Calculated properties

Formula  Space group  Case  Theory  Remark  Magnetization M [μB/atom]
CoNi<sub>5</sub>  #187  -  HSE06  -  1.02
Ba<sub>3</sub>FeSb<sub>2</sub>O<sub>6</sub>  #164  -  vdW-DF  not the ground state  0.33
La<sub>3</sub>Co<sub>3</sub>Bi  #176  (0001) surface plane, 8.5 Å thick film  PBEsol  -  0.00
ordered RbCuMnTe<sub>0.5</sub>S<sub>1.5</sub>  #5  -  PBEsol  not the ground state  1.00
SrAgVTe<sub>3</sub>  #11  -  HISS  doubtful: the run may have ended in a false, metastable or unconverged electronic or spin state  0.39
VSn<sub>2</sub>S<sub>4</sub>Se<sub>2</sub>  #12  isolated sheet, 1 monolayer  HSE06+D3(BJ)  -  0.11
BaVS3  Cmc21  (010) surface, 11.4 Å film  PBEsol  -  0.09
Ni<sub>7</sub>Zn<sub>3</sub>  #12  (010) surface plane, 7.2 Å thick film  HISS  doubtful: the cells may be in different spin or electronic states, so their differences needn't come from the stated change  0.60